Calculated properties

When a vacuum-separated Hf0.5Zr0.5O2 (001) slab containing 6 cation planes and constructed from the antipolar orthorhombic structure (space group Pbca) (indexed on a 10.0 × 5.2 × 5.1 Å cell, Hf and Zr in alternate planes, with 5 H2O taken up on each face per 53 Å² cell) is calculated with one-shot HSE06 on r²SCAN+rVV10 orbitals and geometries (remark: not checked against measurements; some molecules are loosely bound and turn easily; sensitive to the arrangement of H; the k-mesh can miss a band edge), the electron affinity from the bulk CBM, averaged over both surfaces is 1.53 eV.
We ran transition-state theory on HSE06-D3(BJ)//r²SCAN+rVV10 on MoO2Cl2 adsorbed on a full inhibitor layer of acetic acid (bound by AcOH + OH* → C2H3O2* + H2O; 3.4 per nm²) on amorphous WO3 with 4.1 OH per nm² (a model of tungsten's native oxide) (1.46 nm² cell) (remark: not checked against measurements; one patch of a glass that a learned potential made; with estimated vibrations) and found that its Arrhenius activation energy Ea,des for desorption of the intact molecule, T = 400 °C is 0.97 eV, its log10(k_des/s⁻¹) for molecular desorption at 250 °C is 8.5, its log10(k_des/s⁻¹) for molecular desorption at 400 °C is 10.6 and its log10(k_des/s⁻¹) for molecular desorption at 550 °C is 11.9.
When an Al–C defect pair (Al(Si)–C(Si)) in β-trisilicon tetranitride (charge 0, spin 1/2, about C1 symmetry, nucleus: N with 3 Si at 1.74 to 1.75 Å, 2.82 Å from the atom with the most spin) is calculated with PBEsol on HSE06 geometries, the a_iso(¹⁴N) is 4.06 MHz, the b(¹⁴N) in A∥ = a + 2b is 3.74 MHz, the e²Qq/h (¹⁴N) is -1.73 MHz and the spin-up minus spin-down electron count in the atom's Voronoi cell is 0.069 electrons.
When one Ne atom in amorphous silicon oxyfluoride (SiOF) whose F atomic fraction is 7% (represented by Si36F8O68) (at one cell's lowest site, centred 2.92 Å from the nearest atom of the undisturbed glass, closest contact Ne to O 2.94 Å) is calculated with PBE0-D3(BJ) on r²SCAN+rVV10 geometries (remark: not checked against measurements; the glass is a bond-switching model), the dissolution energy (referenced to the free gas, negative if favorable) is -0.06 eV.
We ran PBE0-D3(BJ) on the gas-phase reaction WCp(CO)2(NO) → WCp(CO)(NO) + CO and found that its W-C internuclear distance to the outgoing ligand in the undissociated reactant is 1.973 angstrom, its total Wiberg-Mayer bond order to the dissociating ligand is 1.06, its relaxed force constant of the breaking bond is 327 N/m, its QTAIM charge of the leaving ligand in the reactant is -0.34 e and its electronic dissociation energy to unrelaxed fragments is 298 kJ mol⁻¹.
When the dissociation of rearranged CuClBr⁺ into CuBr⁺ and Cl in the gas phase is calculated with ωB97M-V//ωB97X-D3(BJ) (remark: not checked against measurements; the double hybrid and the other functionals disagree), the dissociation energy D_0 is 1.99 eV.
We ran a mean-field microkinetic model on rev-vdW-DF2 (worse than guessing on published processes) on thermal ALD of Rh on Rh(111) from RhH(PF3)4, then NH3 (doses: 10 Pa for 2 s then 100 Pa for 10 s, with 5 s purges) (remark: this model missed its lab check; no growth of Rh, with solid Rh2P favoured; that may be false, as this functional puts deposition too far uphill; the precursor alone deposits more if its residues can form a compound) and found that its net Rh atom uptake per ALD cycle at 400 °C is 0.059 atoms/nm².
When gaseous CFCl2I (name: dichlorofluoroiodomethane) is calculated with ωB97X-D3(BJ), the Hirshfeld charge on C is 0.06 e, the Hirshfeld charge on F is -0.07 e, the Hirshfeld charge per Cl atom is -0.01 e and the Hirshfeld charge on I is 0.04 e.
We ran PBE0-D3(BJ)//ωB97X-D3(BJ) on the gas-phase dissociative electron attachment e⁻ + TiOCl2 → TiOCl⁻ + Cl (remark: not checked against measurements) and found that its thermodynamic energy threshold E_thr at 0 K is 2.95 eV.
We ran transition-state theory on ωB97M-V//r²SCAN+rVV10 on the reaction BuSH → SBu* + H* (by S-H scission, opening one of the surface's Si-Si bonds; BuSH = butanethiol) on Si(100)-(2×1) with one Si–OH and one Si–H per dimer and all Si–OH sites along the same edge of the row (1.18 nm² cell, gas at 10 Pa) (remark: r2SCAN+rVV10 missed its lab check on sticking probabilities; the product can fall back, so it assumes a further step that takes 1 s; with estimated vibrations) and found that its log10 of net reaction events per site per second at 150 °C, disregarding competing reactions is -16.4, its log10 of net reaction events per site per second at 250 °C, disregarding competing reactions is -13.6, its log10 of net reaction events per site per second at 350 °C, disregarding competing reactions is -11.9 and its log10 of net reaction events per site per second at 450 °C, disregarding competing reactions is -12.0.
We ran HSE06-D3(BJ)//r²SCAN+rVV10 on the reaction Ni* + Cl* + H2(g) → NiH* + HCl(g) at a top Ni atom (originally bonded to 5 Cl) on NiCl2(10-14) (1.44 nm² cell) (remark: not checked against measurements; a state may be metastable) and found that its ΔE_rxn for the ligand-uptake step is 1.79 eV.
We ran HSE06 ΔSCF on r²SCAN geometries on the O atom (of those within 4 Å) whose 1s level changes most at an O vacancy holding one H (charge -1; with two electrons trapped on metals) in amorphous oxide of In and Ga in the atomic ratio 1:1 (remark: not checked against measurements; a learned potential made the glass; without the cell's charged background, about 0.2 eV higher per unit of positive charge; some sites may ionize in a larger cell; most sites are probably less stable than at charge +1) and found that its mean O 1s binding energy of 10 sites minus that of all O atoms in the defect-free film is -0.53 eV, its lowest O 1s core-level shift among 10 sites, relative to the mean O 1s binding energy of the defect-free film is -0.97 eV and its maximum ΔEB(O 1s) over 10 sites, referenced to the mean for O in the defect-free film is 0.01 eV.
When a free pair of neutral neon and arsenic atoms (lowest electronic state found, spin-unrestricted) is calculated with scalar-relativistic r²SCAN, the expectation value of the total spin-squared operator S² at r = 1.6 Å is 0.76, the expectation value of the total spin-squared operator S² at r = 1.8 Å is 0.76, the expectation value of the total spin-squared operator S² at r = 2 Å is 3.75, the expectation value of the total spin-squared operator S² at r = 2.2 Å is 3.75, the expectation value of the total spin-squared operator S² at r = 2.4 Å is 3.75 and the expectation value of the total spin-squared operator S² at r = 2.6 Å is 3.75.
We ran GGA-PBEsol on H_1 on Ti(0001) (remark: not checked against measurements; the program warned about an electronic state) and found that its adsorption energy referenced to the isolated gas-phase atom (negative if bound) is -3.512 eV.
When the gas-phase reaction Si(nPr)Cl3 + HF → SiFCl3 + C3H8 is calculated with transition-state theory on CCSD(T)//PBE0-D3(BJ) (remark: not checked against measurements; the barrier from the reactants' complex may be much higher), the lg(k′/s⁻¹) at 200 °C and 100 Pa coreactant partial pressure, pseudo-first-order is -17.8, the lg(k′/s⁻¹) at 300 °C and 100 Pa coreactant partial pressure, pseudo-first-order is -14.3 and the lg(k′/s⁻¹) at 400 °C and 100 Pa coreactant partial pressure, pseudo-first-order is -11.8.
We ran r²SCAN+rVV10//rev-vdW-DF2 on N adlayer on the mixed Al/Ni-terminated NiAl(110) surface (0.94 nm² cell) (remark: not checked against measurements; the surface itself rearranges; at best metastable in rev-vdW-DF2; may be far too high, as forms that rebuild the surface were set aside) and found that its mean formation energy per adsorbate at 14.9 per nm², against N2(g) is -0.03 eV.
When an O atom (bonded to 2 In and 2 Ga; to 1 In and 2 Ga without the defect; 2.61 Å from the defect) at interstitial H (charge -1; as H on metal; nearest metals Ga at 1.5 Å, Zn at 2.7 Å, Ga at 2.8 Å, Ga at 3.0 Å and In at 3.0 Å) in low-density non-crystalline InGaZnO4 (mass density 5.24 g/cm³) is calculated with HSE06 on r²SCAN geometries (remark: such values missed their lab check; a learned potential made the glass; usually not the lowest form at this charge), the ¹⁷O C_Q is -2.70 MHz.
We ran RPBE//rev-vdW-DF2 on cyclo[CH2CH2CH2CH2CH2CH2]_ads → cyclo[CH2CH2CH2CH2CH2CH]_ads + H_ads at the nickel (111) surface and found that its apparent activation barrier, referenced to the gas-phase reactant is 1.42 eV.
When one Kr atom in porous carbon-doped oxide (SiCOH) with a methyl-to-silicon ratio of 2:3 (Si27C18O45H54 supercell) (at one cell's lowest site, centred 3.05 Å from the nearest atom of the undisturbed glass, closest contact Kr to H 3.11 Å) is calculated with r²SCAN on r²SCAN+rVV10 geometries (remark: not checked against measurements; the glass is a bond-switching model), the dissolution energy (referenced to the free gas, negative if favorable) is -0.07 eV.
We ran transition-state theory on HSE06-D3(BJ)//r²SCAN+rVV10 on the reaction HfCp(OMe)3 → Hf(C5H5)(OMe)2* + OMe* (HfCp(OMe)3 = (cyclopentadienyl)trimethoxohafnium) on amorphous TiO2 with 4.1×10¹⁴ OH/cm² (1.46 nm² cell, gas at 10 Pa) (remark: r2SCAN+rVV10 missed its lab check on sticking probabilities; one patch of a glass that a learned potential made; the product can fall back, so it assumes a further step that takes 1 s; the saddle may be that of another motion; with estimated vibrations) and found that its log10 of net reaction events per site per second at 150 °C, disregarding competing reactions is -4.7, its log10 of net reaction events per site per second at 250 °C, disregarding competing reactions is -3.8, its log10 of net reaction events per site per second at 350 °C, disregarding competing reactions is -5.7 and its log10 of net reaction events per site per second at 450 °C, disregarding competing reactions is -7.5.
When the aqueous cleavage of the Si-Si bond of SiH2(OH)-Si(SiH3)2GeH3 (a cluster model of SiGe) by OH⁻ (3 further explicit waters, etchant at 1 mol/L, associative path) is calculated with B3LYP-D4/C-PCM (remark: this method missed its lab check), the increase in Gibbs energy at 25 °C across the pair of points setting the barrier in ωB97M-V is 65.1 kJ mol⁻¹.
When the gas-phase dissociation SbH2(tBu)⁺ → SbH2⁺ + tBu is calculated with ωB97M-V//ωB97X-D3(BJ) (remark: not checked against measurements), the dissociation energy D_0 is 2.49 eV.
We ran HISS on O-vacancy defect near the interface of an amorphous Al2O3 film on amorphous InGaZn4O7 (1.9 Å into the amorphous Al2O3 from interface 1, at a site bonded to 4 Al) (remark: one site in one model; shallow levels aren't counted; a lower structure may be missing) and found that its stable charge state q for any EF in the a-InGaZn4O7 gap is 2 e.
When an O atom (bonded to 3 In and 1 Zn at 1.94 to 2.33 Å) in amorphous In-Ga-Zn-O (In:Ga:Zn = 3:1:2) (defect-free, quenched sample 1) is calculated with r²SCAN (remark: such values missed their lab check; a learned potential made the glass), the ¹⁷O C_Q is 1.72 MHz and the EFG asymmetry parameter η is 0.72.
When the gas-phase dissociative electron attachment e⁻ + Si(CF3)F2 → Si(CF3)F⁻ + F is calculated with CCSD(T)//ωB97X-D3(BJ) (remark: not checked against measurements), the thermodynamic energy threshold E_thr at 0 K is 3.61 eV.
We ran rev-vdW-DF2 on solid Ti(C10H21N3)(C5H5)2 (C10H21N3 has SMILES CC(C)N=C([N-]C(C)C)[N-]C(C)C) (molecular crystal, space group P21/c, 4 formula units per primitive cell) (remark: the crystal's bond lengths may be wrong, to judge by measurements) and found that its average titanium–nitrogen bond length is 1.984 angstrom, its average titanium–carbon bond length is 2.444 angstrom, its shortest intermolecular hydrogen–hydrogen contact distance is 2.12 angstrom, its minimum intermolecular C–H distance is 2.70 angstrom and its shortest intermolecular carbon–carbon contact distance is 3.50 angstrom.
We ran LDA on HfO2:Be (Pca2₁, 3.12% cation-site substitution, 1.56% of O sites vacant for charge balance) (stress-free, one quasi-random Hf31BeO63 cell) (remark: not checked against measurements) and found that its average high-frequency dielectric constant ε∞ is 5.07.
We ran PBEsol at r²SCAN's lattice on N at an interstitial site (N(i)) in 4H-carborundum (4H polytype, charge 0, Cs symmetry) and found that its bond length r(N–C) in the defect centre is 1.374 angstrom.
We ran scalar-relativistic LDA on a free pair of neutral magnesium and iodine atoms (lowest electronic state found, spin-unrestricted) (remark: unlike r2SCAN's) and found that its Nα − Nβ at R = 0.5 Å is 1.
When solid Ga2(C2H4S2)2(Me)2 (C2H4S2 has SMILES [S-]CC[S-]) (molecular crystal, space group P-1, 1 formula unit per primitive cell) is calculated with rev-vdW-DF2, the average gallium–sulfur bond length is 2.357 angstrom, the average gallium–carbon bond length is 1.958 angstrom, the minimum intermolecular S–H distance is 2.85 angstrom, the minimum intermolecular C–H distance is 2.96 angstrom, the shortest intermolecular hydrogen–hydrogen contact distance is 2.40 angstrom and the minimum intermolecular Ga–S distance is 4.23 angstrom.
We ran rev-vdW-DF2 on cyclo[CH(SiCl2)CHCHCHCH]* → Cp* + SiCl2* (* = adsorbed) on Si-terminated tetragonal MoSi2(112) (remark: this method missed its lab check; the surface itself rearranges) and found that its energy barrier for the surface reaction from the adsorbed initial state is 1.23 eV.
We ran r²SCAN on fcc metallic lithium and found that its unit-cell parameter a is 4.381 angstrom. Experiment gives Li (Fm-3m) a = 4.41 Å (A1, produced by deformation at low temperature).